Calculated properties

- W(110) (clean surface), reaction Hf(NMe2)4 → Hf(NMe2)3* + NMe2* (Hf(NMe2)4 = tetrakis(dimethylamido)hafnium) at a full inhibitor layer of butanal (bound by butanal → C4H7O* + ½ H2; 4.0 per nm²), less one molecule per cell,, surface cell area 1.48 nm²: rev-vdW-DF2//r2SCAN+rVV10 (remark: not checked against measurements) transition-state energy referenced to the reactants at infinite separation -0.40 eV, activation energy Ea referenced to the adsorbed state 0.53 eV, inhibitor-induced shift in transition-state energy (inhibited minus uninhibited surface, each at its best site) 2.60 eV, energy of the adsorbed products relative to the separated reactants -0.74 eV
- the reaction Mo(acac)3(g) + 4 chd(g) → Mo(s) + 7/2 cyclo[CH2CH2CH2CH2CHCH](g) + 3 CH3CCC(CH3)O(g) + 3 CO(g), acac: acetylacetonate, chd: 1,3-cyclohexadiene: ωB97M-V with measured sublimation enthalpies (remark: this method missed its lab check) heat of reaction at 298 K (ΔH) 5.25 eV
- Ru(0001) (clean surface), reaction Hf(NMe2)4 → Hf(NMe2)3* + NMe2* (Hf(NMe2)4 = tetrakis(dimethylamido)hafnium) at a full inhibitor layer of benzaldehyde (bound by benzaldehyde → C7H5O* + ½ H2; 2.5 per nm²), less one molecule per cell,, surface cell area 1.57 nm²: rev-vdW-DF2//r2SCAN+rVV10 (remark: not checked against measurements; the inhibitors move aside, over an unknown barrier) transition-state energy referenced to the reactants at infinite separation 0.74 eV, activation energy Ea referenced to the adsorbed state 1.44 eV, inhibitor-induced shift in transition-state energy (inhibited minus uninhibited surface, each at its best site) 3.30 eV, energy of the adsorbed products relative to the separated reactants -1.33 eV
- lone Au adatom on free-standing phosphorene-like (puckered) monolayer SnS: rev-vdW-DF2 (remark: not checked against measurements) ΔHf(q = 0) vs fcc Au 1.77 eV
- wurtzite GaN with Zn on 4.17% of the cation sites and Ta on 2.08% of the cation sites, stress-free, one quasi-random Ga45Zn2TaN48 cell, single domain: DFT-LDA (remark: not checked against measurements) piezoelectric stress constant e33 0.85 C m⁻², piezoelectric stress constant e31 -0.46 C m⁻², piezoelectric stress constant e15 -0.31 C m⁻², e31,eff of a substrate-clamped thin film -0.68 C m⁻²
- MoSi₂ (space group I4/mmm), C11b phase, hydrostatic tensile loading: r2SCAN meta-GGA d_min(Si–Si) at peak stress (neighbor pairs of the unstrained lattice) 2.67 angstrom, max. Si-Si interatomic distance at max. stress (zero-strain neighbor list) 3.06 angstrom, smallest molybdenum–silicon separation at maximum stress between atoms that were neighbours at zero strain 2.87 angstrom, largest separation of initially neighbouring molybdenum and silicon atoms at the highest stress reached 3.04 angstrom
- HfF4(100), reaction Hf* + 4 F* + H(Me2amd)(g) → Hf vacancy + HfF3(Me2amd)(g) + HF(g) (Me2amd = N,N'-dimethylacetamidinate) at a top Hf atom (originally bonded to 6 F), 1.52 nm² cell: rev-vdW-DF2//r2SCAN+rVV10 (remark: r2SCAN+rVV10 missed its lab check on which materials etch) energy change of the overall reaction per etched atom 2.93 eV
- amorphous In-Ga-Zn oxide (In:Ga:Zn = 1:2:1), O atom (bonded to 2 In and 1 Ga; 2.86 Å from the defect) at an O vacancy (charge +2; the missing O was bonded to 1 In, 1 Ga and 1 Zn; nearest metals Zn at 2.1 Å, Ga at 2.7 Å, In at 2.9 Å, Zn at 3.4 Å and Ga at 3.5 Å): r2SCAN meta-GGA (remark: such values missed their lab check; a learned potential made the glass; includes a lasting rearrangement of the glass) ¹⁷O quadrupolar coupling constant C_Q 5.31 MHz, quadrupolar asymmetry 0.39
- monoclinic HfO₂(001)/amorphous SiO₂ stack, O atom (bonded to 1 Si at 1.64 Å and 2 Hf at 2.15 to 2.19 Å; 2.4 Å from the defect's centre; 0.2 Å into the amorphous SiO2 from the interface) at an O vacancy (charge -1; spin moment 1 μB; 0.5 Å into the monoclinic HfO2 from the interface) in a stack: PBEsol ΔSCF on HSE06 geometries (remark: atoms' shifts narrowly missed their lab check; one small model of the interface; includes this model's interface dipole) initial-state contribution to the O 1s core-level shift relative to the average line inside defect-free monoclinic HfO₂ -0.15 eV, O 1s core-level shift due to final-state effects, taking as reference the mean line inside the defect-free monoclinic HfO₂ layer 0.58 eV
- H_i in a-Ga-Zn-O (Ga:Zn = 1:1), mean value over the sites: r2SCAN + transition-state theory (remark: a learned potential made the glass; not checked against measurements) log10 k_hop(100 °C) in s⁻¹, minimum-Ea H⁺ transfer to a neighbouring O, defect charge +1 4.4, log10 k_hop(250 °C) in s⁻¹, minimum-Ea H⁺ transfer to a neighbouring O, defect charge +1 6.8, log10 k_hop(400 °C) in s⁻¹, minimum-Ea H⁺ transfer to a neighbouring O, defect charge +1 8.2
- gas-phase reaction InF3 → InF2 + F: CCSD(T)//PBE0-D3(BJ) (remark: not checked against measurements) ΔH_diss(298 K) of the bond 424.9 kJ mol⁻¹
- gas-phase reaction Rh(dmap)3 + H2 → RhH(dmap)2 + Hdmap, dmap: 1-dimethylamino-2-propoxo: transition-state theory on ωB97M(2)//PBE0-D3(BJ) (remark: not checked against measurements; oxidative addition wasn't searched) lg(k′/s⁻¹) at 200 °C and 100 Pa coreactant partial pressure, pseudo-first-order -4.1, lg(k′/s⁻¹) at 300 °C and 100 Pa coreactant partial pressure, pseudo-first-order -2.6, lg(k′/s⁻¹) at 400 °C and 100 Pa coreactant partial pressure, pseudo-first-order -1.6
- Pt, Zr–vacancy defect pair (Zr_Pt–V_Pt), in the energetically most favorable arrangement on its migration route: DFT (PBEsol) (remark: a rival form or path lies close; this method missed its lab check) lowest principal value of the force dipole tensor (positive when it dilates the crystal) -5.1 eV, second-largest principal component of the elastic dipole tensor (positive if the defect expands the lattice) -4.8 eV, elastic dipole tensor, max. principal value (> 0 for expansion) -4.8 eV
- the aqueous equilibrium [Hf(OH)4(H2O)2] + C2H4O2 ⇌ [Hf(C2H3O2)(OH)3(H2O)3], ligand, in any protonation state: acetate: ωB97M-V/SMD//B3LYP-D4 with 12 explicit outer waters (remark: not checked against measurements, and ωB97M-V/SMD's mean absolute error on binding constants is 1.8 log units) logarithm of the equilibrium constant (log_10 K) at 25 °C 4.9, standard Gibbs free energy of reaction at 25 °C -27.7 kJ mol⁻¹
- bare wurtzite ZnO(10-10), ordered monolayer of the phosphonic acid C8H19O3P (R-PO(OH)2 → RPO3H* + H*, R = octyl, H* on a surface anion), 2.39 molecules per square nanometre, with 2 in the computational cell: r2SCAN+rVV10 on rev-vdW-DF2 geometries (remark: this kind of calculation missed its lab check; such changes were mostly too negative; protons moved, so the layer isn't quite the equation's product) ΔWF upon coating (vacuum-level offset, band bending not included) -0.03 eV
- AlN (0001) face covered with adsorbed hydrogen, reaction GaCH3(g) + H* → GaH(CH3)* (insertion in a surface bond) at a surface Al atom, θ_H = 0.75 ML, cell area 1.00 nm²: RPBE//r2SCAN+rVV10 (remark: not checked against measurements; other bonds change too) E_rxn (product vs. separated reactants) -1.78 eV